DFT results

Compound & Space group & System & measured & Functional & Remark & Calculated electronic band gap [eV] \\
\hline
1T-lithium titanium disulfide & - & - & - & r2SCAN & - & 0.0 \\
NaCo2O4 (sodium cobalt oxide) & Pmmn & - & - & r2SCAN & - & 0.0 \\
Cs2PdH2 & I4/mmm & - & - & evGW0 & - & 2.6 \\
LaOsSi (lanthanum osmium silicide) & P4/nmm & - & - & r2SCAN & - & 0.0 \\
SrCdMn2O6 (strontium cadmium manganese oxide) & C2221 & - & - & r²SCAN+U & - & 2.5 \\
GaCaSiH & P3m1 & - & - & HSE06 & - & 0.8 \\
TlZnF3 & Pm-3m & - & - & HSE06 & - & 5.0 \\
lutetium oxybromide & Pnma & - & - & HSE06 & - & 5.5 \\
KTlF4 & I41/amd & - & - & HSE06 & - & 3.5 \\
Rb3As7 (rubidium arsenide) & R3m & - & - & HSEsol & - & 1.6 \\
LiCaAs (lithium calcium arsenide) & Pnma & - & - & HSE06 & - & 1.7 \\
RbF3 (rubidium fluoride) & R-3m & - & - & GW (G₀W₀@r²SCAN) & - & 7.4 \\
VRuP (vanadium ruthenium phosphide) & P-62m & - & - & HSE06 & - & 0.0 \\
Cu4SnP10 (copper tin phosphide) & R3m & - & - & HSE06 & - & 1.0 \\
AcPt3B & P4mm & - & - & PBE & - & 0.0 \\
CsCdSb (cesium cadmium antimonide) & Cmcm & - & - & HSE06 & - & 0.0 \\
Cs2KLuCl6 (cesium potassium lutetium chloride) & Fm-3m & - & - & HSE06 & - & 6.7 \\
Cs2LiYBr6 & Fm-3m & - & band gap 5.7 eV & GW (G₀W₀@r²SCAN) & - & 6.9 \\
CsPd2AuS4 (cesium palladium gold sulfide) & Cmmm & - & - & HSE06 & - & 1.7 \\
K3ErO3 (potassium erbium oxide) & C2/m & - & - & HSE06 & 4f levels left out & 3.7 \\
KBPO4F & Cc & - & - & r²SCAN0 & - & 9.4 \\
ScPaF8 (scandium protactinium fluoride) & P4/mcc & - & - & HSE06 & - & 6.1 \\
nitratine (sodium nitrate) & R-3c & - & - & HSE06 & - & 5.2 \\
Na2LiAs (sodium lithium arsenide) & Cmcm & - & - & r²SCAN+rVV10 & - & 0.9 \\
SrThN4 & C2/m & - & - & r2SCAN & - & 0.0 \\
lithium tellurate & Imma & - & - & HSE06 & - & 3.7 \\
NbCu4S4Cl & C2 & - & - & HSE06 & - & 2.3 \\
Ba2CoO4 & P-3m1 & - & - & r²SCAN+U & - & 1.9 \\
CrCoB2 (chromium cobalt boride) & I-4m2 & - & - & PBE & - & 0.0 \\
SrZrN2 (strontium zirconium nitride) & R-3m & no spin & - & r2SCAN & - & 0.6 \\
Ra2SrUO6 (radium strontium uranium oxide) & P21/c & - & - & HSE06 & - & 4.2 \\
CrO2Cl2 & P21 & - & - & PBE & - & 2.4 \\